Computed values

crystal & symmetry & method & result \\
\hline
MgFe3(P2O7)2 & P21/c & r2SCAN+U & electron density of states mass 22 m_e; effective density of conduction states at 300 K 2.6e+21 per cm³; distance to the next conduction band of its spin 0.00 eV; distance to the conduction bottom of the other spin 0.47 eV; hole density of states mass 20 m_e; effective density of valence states at 300 K 2.3e+21 per cm³ \\
Cs$_{2}$Cd(SeO$_{3}$)$_{2}$ & R-3m & r²SCAN & electrons per atom (filled shells, Cs 5p) 6.0; band centre from the valence band top (filled shells, Cs 5p) -6.46 eV; electrons per atom (filled shells, Cd 4d) 10; band centre from the valence band top (filled shells, Cd 4d) -6.10 eV; electrons per atom (filled shells, Se 4p) 2.2; band centre from the valence band top (filled shells, Se 4p) -4.32 eV \\
NiPt$_{4}$Au & P4/mmm & r²SCAN & colour CIELAB (L*) 86; colour CIELAB (a*) 2; colour CIELAB (b*) 5; colour CIELAB (C*) 5 \\
CsScGeBr$_{6}$ & P312 & r2SCAN+rVV10 & distance to the next valence band 0.91 eV \\
GaPuCl$_{5}$ & C2/c & r2SCAN+rVV10 & distance to the next valence band of its spin 0.03 eV \\
ordered Hf$_{0.75}$Zr$_{0.25}$Rh & R-3m & r²SCAN & mean interband ε2 from 800 to 2500 nm 51 \\
PdPt$_{6}$Ge & Fmmm & r²SCAN & volume 15.2 Å³/atom \\
HfWMn$_{4}$ & F-43m & r²SCAN & energy of formation 0.02 eV/atom \\
CuAu$_{3}$Al$_{2}$ & Imma & r²SCAN & plasma frequency 7.57 eV; rms Fermi velocity 12.2 ×10⁵ m/s; resistivity times mean free path 10.8 ×10⁻¹⁶ Ω m²; lowest plasma frequency 7.26 eV; highest plasma frequency 7.95 eV; resistivity times mean free path along best axis 9.57 ×10⁻¹⁶ Ω m² \\
AgGa2 & P4/mmm & r²SCAN & mean Bader basin volume (Ag) 17.8 Å³; mean Bader basin volume (Ga) 18.0 Å³ \\
CaY$_{2}$In & P4/mmm & r²SCAN & mean Bader charge (Ca) 1.13 e; mean Bader charge (Y) 0.66 e; mean Bader charge (In) -2.45 e \\
RbAgPuSe$_{3}$ & Cmcm & r2SCAN+rVV10 & mean Bader charge (Rb) 0.81 e; mean Bader charge (Ag) 0.18 e; mean Bader charge (Pu) 1.80 e; mean Bader charge (Se) -0.93 e \\
Mg$_{2}$IrAu & I4/mmm & r²SCAN & elastic constant (C11) 203 GPa; elastic constant (C12) 80.9 GPa; elastic constant (C13) 110 GPa; elastic constant (C33) 150 GPa; elastic constant (C44) 85.2 GPa; elastic constant (C66) 73.3 GPa \\
monoclinic Li2Al2SeS3 & C2, #5 & r²SCAN & energy above hull 5 meV/atom; cohesive energy 4.13 eV/atom; density 2.45 g/cm³ \\
FrCoF$_{6}$ & P-1 & HSE & calculated least direct gap 2.95 eV; calculated band gap with spin-orbit coupling 2.77 eV \\
Pd2Pt6Zn & P42/mnm & r²SCAN & electrons per atom (filled shells, Pd 4d) 9.3; band centre from the Fermi level (filled shells, Pd 4d) -2.91 eV; electrons per atom (filled shells, Pt 5d) 9.0; band centre from the Fermi level (filled shells, Pt 5d) -3.22 eV; electrons per atom (filled shells, Zn 3d) 10; band centre from the Fermi level (filled shells, Zn 3d) -7.06 eV \\
Sc2HfZn3 & P4/mmm & r²SCAN & quadrupole coupling size (Hf) 584 MHz; highest NQR line (Hf) 125 MHz \\
Mg$_{2}$Ni$_{2}$RhO$_{6}$ & C2/m & r2SCAN+U & elastic constant (C46) 13.3 GPa \\
C8H16CdCl4N6 & P-1 & r2SCAN+rVV10 shifted to the HSE06 gap & onset of direct absorption at 1 per μm 5.15 eV; calculated onset above band gap 0.26 eV; onset of direct absorption at 10 per μm 6.63 eV; direct absorption at 589 nm 0.00 per μm; efficiency of an ideal solar cell 0.5 μm thick by direct absorption 0.0 % \\
Ba$_{2}$PdCu & R3m & r2SCAN+rVV10 & elastic constant (C11) 47.7 GPa; elastic constant (C12) 21.2 GPa; elastic constant (C13) 6.9 GPa; elastic constant (C33) 25.8 GPa; elastic constant (C44) 2.2 GPa; elastic constant (C14) 1.1 GPa \\
Ta2V3P2 & C2/m & r²SCAN & calculated band gap with spin-orbit coupling 0.00 eV \\
Mg3Rh2Pt & Cmmm & r²SCAN & states at Fermi level with spin-orbit coupling 0.38 per eV per atom; cohesive energy with spin-orbit coupling 4.09 eV/atom \\
LaZn$_{4}$Ga$_{3}$ & P4/mmm & r²SCAN & colour CIELAB (L*) 80; colour CIELAB (a*) -2; colour CIELAB (b*) -4; colour CIELAB (C*) 4 \\
Mg4Ag2Ga & R-3m & r²SCAN & colour CIELAB (L*) 92; colour CIELAB (a*) -1; colour CIELAB (b*) 0.00; colour CIELAB (C*) 1 \\